1. full-Heusler AlCo2Mn, biaxially strained by +1.6% in the (001) plane: DFT-r2SCAN softest optical mode frequency at q = 0 (negative if unstable) 234.1 cm^-1